Computed values

PBE0-D3(BJ)/SMD//B3LYP-D4 run on SiF3-N(SiH3)2 + N(CH3)4⁺/OH⁻ reaction in water (Si–N cleavage, silicon nitride cluster model), microsolvated by 3 additional H2O, c(preassociated etchant) = 1 mol/L, associative path (remark: this method missed its lab check; the change with temperature is unreliable; ωB97M-V's Si-N barriers are far below those from measured etch rates) finished: log10 of the Eyring rate constant per bond (s⁻¹) at 80 °C and 1 M preassociated etchant = 1.4